DFT results

Ga2PN (Cm) was studied in PET-OMAD-S (machine-learned potential), where its volume per atom equals 15.4 A^3/atom.

Within AM05, LuSbO₄ (P2/c, monoclinic) (remark: doubtful: it includes the strain energy of another functional's geometry) is found to have an E_form of -2.38 eV/atom.